## GaAl4As5 (space group No. 8), substitutional S on the As site (S(As)) (next to 3 Al and 1 Ga), 1 in 15
WC results
remark: doubtful: it includes the strain energy of another functional's geometry
substitution energy E_sub: 0.2 eV

## 3R-molybdenum disulfide (space group No. 160), two-dimensional crystal, 1 layer
LDA results
electron affinity χ: 4.3 eV
expt.: MoS2 (P63/mmc): electron affinity = 4 eV

## SnPbGe2Se4 (space group No. 6)
HSE06 results
computed electronic band gap: 0.9 eV

## BiSbSeTe2 (space group No. 160), two-dimensional crystal, 3 layers
PBE+D3(BJ) results
remark: doubtful
electron affinity χ: 4.4 eV